DFT results

[SevenNet-0 (machine-learned potential)] Sn4SSe2Te in P2/m (remark: without LO-TO splitting): maximum zone-center phonon frequency (no LO-TO splitting) = 172 cm-1
[N12] BaAl2Te4 in P4/nbm: computed bandgap = 1.6 eV